Formula	Case	Theory	Remark	Specific resistance added to the clean boundary's [fΩ m²]	Specific resistance [fΩ m²]	Mean electron reflection probability [%]	Landauer conductance per area [×10¹⁵ S/m²]
Cl-doped Σ19 (116)[1-10] symmetric tilt grain boundary of bcc Mo	interstitial solute, N/A = 1.63 nm⁻²	r2SCAN + Landauer transport	this method missed its lab check on pure metals' clean boundaries; may not be converged	0.079	0.930	53.4	0.5744
interstitial carbon at the asymmetric 35.4° Σ27 grain boundary (1 -4 1)/(-11 -4 5) in face-centred cubic copper	site ranked 3 of 65 by stability with a machine-learned interatomic potential (1 = most stable), 1.23 solute atoms/nm²	r2SCAN + Landauer transport	this method missed its lab check on pure metals' clean boundaries	0.104	0.271	23.5	0.8653